Simulation summary

SiF4 adsorbed on fluorinated monoclinic HfO2(001), with 7.6 bridging F per nm² (coverage 0.95 per nm², intact) was studied in r2SCAN+rVV10 (remark: one of several forms of this termination; the surface is metastable, as it has a lower form; at best metastable, as a reacted form is lower in r2SCAN+rVV10), where its shortest F(adsorbate)-Hf(surface) bond length equals 2.23 Å, its shortest Si(adsorbate)-O(surface) bond length equals 1.66 Å and its largest Δr(Si–F) upon adsorption equals 0.268 Å.